Computed values

The reaction O-SiH(NMe2)2* + Me2NNH2 → O-SiH(NMe2)(NHNMe2)* + HNMe2 (co-reactant's ligand exchange; following O-H* + SiH(NMe2)3 → O-SiH(NMe2)2* + HNMe2; the grafted Si is bonded to one O of the surface) on α-cristobalite SiO2(101) with 4.9 single silanols per nm² (1.63 nm² cell) was studied in r2SCAN+rVV10 (remark: this method missed its lab check on barriers; a higher saddle may lie on the way), where its energy barrier relative to the adsorbed reactants equals 1.24 eV, its saddle-point energy relative to the reactant asymptote equals 0.17 eV and its reverse barrier from the adsorbed products equals 0.92 eV. The reaction SiH2CH3* → SiH2* + CH3* (decomposition of an adsorbed fragment; the group's CH3 moves to a surface Si atom that is two bonds from its site, and its Si atom bonds to a surface Si atom that is bonded to its site) at two neighbouring rebonded atoms at a step's foot (Si-SiH2CH3 and Si-H) on otherwise clean Si(001)-2×1 with rebonded SB steps (4.73 nm² cell) was studied in r2SCAN+rVV10 (remark: this method missed its lab check on barriers; a bare dimer is flat rather than buckled in some state; its electronic state is in doubt; the steps were kept buckled, though a level form with spins is lower in some methods), where its activation energy equals 1.33 eV and its reverse activation barrier Ea(rev) equals 2.06 eV. The etch step (*Ge)3Ge(OH) + H2O(g) + NH3(g) → (*Ge)2Ge(OH)2 + *GeH + NH3(g) (H2O breaking the Ge-Ge back bond, with NH3 as the proton's relay) on H-terminated Ge(111) (one H per surface Ge atom) (1.25 nm² cell) was studied in RPBE//r2SCAN+rVV10 (remark: r2SCAN+rVV10 missed its lab check on barriers), where its activation barrier relative to the adsorbed reactants equals 2.99 eV, its saddle-point energy relative to the separated-reactant asymptote equals 2.64 eV and its reverse barrier from the adsorbed products equals 1.37 eV. Within RPBE//r2SCAN+rVV10, the reaction N-H* + SiMe2Cl2 → N-SiMe2Cl* + HCl (first ligand exchange) on β-Si₃N₄(0001) surface with 6.0 NH₂/nm² and 6.0 NH/nm² (1.50 nm² cell) (remark: r2SCAN+rVV10 missed its lab check on barriers) is found to have an energy barrier relative to the adsorbed reactants of 1.25 eV and a saddle-point energy relative to the reactant asymptote of 1.43 eV.